Computed values

We ran r2SCAN meta-GGA on an O atom (neighbours Zn at 1.82 Å (which has 3 O), In at 2.10 Å (5 O), In at 2.23 Å (5 O); 3.91 Å from the defect) at an O vacancy (charge 0; the missing O was bonded to 3 In and 1 Ga; nearest metals In at 2.0 Å, Ga at 2.0 Å, In at 2.2 Å, In at 2.5 Å and Zn at 3.5 Å) in a-InGaZnO4 at a low density of 4.75 g/cm³ (remark: such values missed their lab check; a learned potential made the glass) and found that its quadrupole coupling C_Q of ¹⁷O is 4.08 MHz and its field-gradient asymmetry η is 0.62.